First-principles data

At the AM05 level, the (11$\bar{2}$0) surface of Cd1 Pb1 Sn1 Te3 in P3m1 (t$_{film}$ = 8.8 Å) (remark: doubtful: it includes the strain energy of another functional's geometry) shows a γ$_{surf}$ of 0.24 J/m^2. According to DFT-PBEsol, the (11$\bar{2}$0) surface of delafossite PdCoO$_2$ (t$_{film}$ = 4.3 Å) (remark: doubtful: it includes the strain energy of another functional's geometry) has a γ$_{surf}$ of 1.78 J/m^2. According to optB86b-vdW, the (11-20) surface of Si2CGe in P3m1 (7.1 Å film) (remark: doubtful: it includes the strain energy of another functional's geometry) has a γ$_{surf}$ of 1.03 J/m^2. Measurements on ZrO2 (monoclinic, P21/c) find a mean surface energy of 3.4 J/m² (surface enthalpy, anhydrous surface, averaged over facets, calorimetry on nanoparticles). At the SevenNet-l3i5 (machine-learned potential) level, the (010) surface of monoclinic ZrO2 in P21/c (7.9 Å film) shows a γ$_{surf}$ of 2.00 J/m^2. According to MACE-MPA-0 (machine-learned potential), the (110) surface of B2 VFe (t$_{film}$ = 6.0 Å) has a γ$_{surf}$ of 2.31 J/m^2. According to DFT (LDA), the (11$\bar{2}$0) surface of ordered SnSe$_{0.5}$Te$_{0.5}$ in R$\bar{3}$m (t$_{film}$ = 8.7 Å) (remark: doubtful: it includes the strain energy of another functional's geometry) has a γ$_{surf}$ of 0.37 J/m^2. At the SevenNet-0 (machine-learned potential) level, the (100) surface of rutile MgF$_2$ (t$_{film}$ = 9.4 Å) shows a γ$_{surf}$ of 0.67 J/m^2. At the DFT-PBEsol level, the (100) surface of N3 Ti2 Zr1 in C2/m (t$_{film}$ = 6.5 Å) shows a γ$_{surf}$ of 1.31 J/m^2. According to DFT-PBEsol, the (11$\bar{2}$0) surface of TiP-type HfAs in P6$_3$/mmc (t$_{film}$ = 9.4 Å) has a γ$_{surf}$ of 1.67 J/m^2. According to WC, the (11$\bar{2}$0) surface of Mg1 O2 Pt1 in R$\bar{3}$m (t$_{film}$ = 8.9 Å) (remark: doubtful: it includes the strain energy of another functional's geometry) has a γ$_{surf}$ of 1.18 J/m^2. At the DFT-PBE level, the (11$\bar{2}$0) surface of Al1 Ga2 P3 in P3m1 (t$_{film}$ = 3.9 Å) (remark: doubtful: it includes the strain energy of another functional's geometry) shows a γ$_{surf}$ of 0.62 J/m^2. At the DFT-PBEsol level, the (110) surface of CsCl-type LiAg (t$_{film}$ = 17.6 Å) shows a γ$_{surf}$ of 0.75 J/m^2. At the DFT (LDA) level, the (100) surface of Ru1 Se1 Te1 in Pmn2$_1$ (t$_{film}$ = 7.9 Å) (remark: doubtful: it includes the strain energy of another functional's geometry) shows a γ$_{surf}$ of 1.44 J/m^2. At the LAK level, the (11$\bar{2}$0) surface of La1 Lu1 O3 in P3m1 (t$_{film}$ = 7.5 Å) (remark: doubtful: it includes the strain energy of another functional's geometry) shows a γ$_{surf}$ of 1.13 J/m^2. According to DFT-PBEsol, the (111) surface of Ru in Fm-3m (8.7 Å film) has a γ$_{surf}$ of 2.84 J/m^2. According to CHGNet 0.3.0 (machine-learned potential), the (100) surface of tetragonal rutile VO$_2$ (t$_{film}$ = 9.1 Å) has a γ$_{surf}$ of 0.48 J/m^2. At the PET-OMat-S (machine-learned potential) level, the (010) surface of Ta2 W3 in Fmmm (t$_{film}$ = 4.6 Å) shows a γ$_{surf}$ of 2.77 J/m^2. At the DFT (r2SCAN) level, the (010) surface of TiTaAl4 in Amm2 (5.8 Å film) (remark: doubtful: it includes the strain energy of another functional's geometry) shows a γ$_{surf}$ of 1.95 J/m^2. Measurements on Pd (fcc, Fm-3m) find a mean surface energy of 2.1 J/m². According to EAM (force field), the (001) surface of fcc Pd (t$_{film}$ = 5.9 Å) has a γ$_{surf}$ of 1.36 J/m^2. According to DFT-PBEsol, the (100) surface of Al1 Li2 O4 V1 in Pmmn (t$_{film}$ = 8.1 Å) has a γ$_{surf}$ of 0.71 J/m^2. At the SCAN level, the (11$\bar{2}$0) surface of ordered Cd$_{0.6}$Zn$_{0.4}$S$_{0.6}$Se$_{0.4}$ in R3m (t$_{film}$ = 8.1 Å) (remark: doubtful: it includes the strain energy of another functional's geometry) shows a γ$_{surf}$ of 0.43 J/m^2. According to PET-OMat-S (machine-learned potential), the (11$\bar{2}$0) surface of Al1 As2 Ga2 Sb1 in P3m1 (t$_{film}$ = 8.3 Å) has a γ$_{surf}$ of 0.51 J/m^2. According to LAK, the (100) surface of As1 In3 Sb2 in I$\bar{4}$m2 (t$_{film}$ = 4.5 Å) (remark: doubtful: it includes the strain energy of another functional's geometry) has a γ$_{surf}$ of 0.37 J/m^2. At the DFT (r2SCAN) level, the (110) surface of La1 O1 S1 in Cmce (t$_{film}$ = 10.9 Å) shows a γ$_{surf}$ of 0.97 J/m^2.